Calculated properties

When gaseous Nb(O)Et3⁺ (doublet, rearranged, cation of: triethyloxoniobium) is calculated with ωB97X-D3(BJ), the Nb Hirshfeld charge is 0.82 e, the O Hirshfeld charge is -0.33 e, the Hirshfeld N_α − N_β for the Nb atom is 0.14 and the Hirshfeld N_α − N_β for the O atom is 0.00.